With MACE-MPA-0 (machine-learned potential), we obtain for SrCaTa₂N₂O₄ (space group Pm, No. 6) (remark: doubtful: the cell and its end members may not have kept one structure) an energy relative to the composition-weighted average of SrTaNO₂ and CaTaNO₂ in their Pmc21 forms of 6.146 meV/atom.